1. PbBr₂ [P6₃mc], two-dimensional crystal, thickness of 4 layers: r²SCAN (remark: doubtful) E_vac − E_CBM 4.1 eV